compound  space group  system  functional  remark  substitutional energy [eV]
BaFS  C2/m  Cs$_{Ba}$, 1/8 substitution  PBEsol  -  3.35
TeZn  F$\bar{4}$3m  Si$_{Zn}$, 1/16 substitution  HSE06  -  2.97
C$_3$HfSi$_2$  P3m1  B$_{Si}$ (site 3 of 4), 1/16 substitution  r²SCAN+rVV10  -  3.39
MoTa$_7$  Pmmm  substitutional vanadium on the Ta site (site 4 of 5), 1/28 substitution  r²SCAN+SOC  doubtful: it includes the strain energy of another functional's geometry  0.27
Fe$_{11}$Si$_5$  Pm$\bar{3}$m  Mn$_{Si}$ (site 1 of 3), 1/10 substitution  PET-OMat-S (machine-learned potential)  -  0.71
In3Ga2AlAs6  P1  S substituting for As (site 1 of 3), 1 in 18  PET-OMat-S (machine-learned potential)  -  -0.36
NbS$_7$SeW$_3$  P3m1  Bi$_{Se}$, 1/4 substitution  rev-vdW-DF2  -  0.99
PtTe$_4$Ti  P$\bar{3}$m1  Bi$_{Te}$ (next to 3 Ti), 1/16 substitution  BEEF-vdW  -  1.06
thortveitite-type Ge$_2$O$_7$Sc$_2$  -  Sn$_{Sc}$, 1/6 substitution  r²SCAN+rVV10  -  6.72
V2AlC MAX phase  P63/mmc  Br substituting for C, 1 in 8  r2SCAN  -  5.94
CuGe$_2$Ni$_5$  Pbam  Si$_{Ge}$, 1/8 substitution  MACE-MPA-0 (machine-learned potential)  -  -0.59
MoSi2-type Au2Al  I4/mmm  Mo substituting for Al, 1 in 9  MACE-MPA-0 (machine-learned potential)  -  2.06